[PBEsol] Sm2NiZnO6 (C2/m): ⟨dNN⟩ (Sm site, 5-fold coordination) = 2.370 Å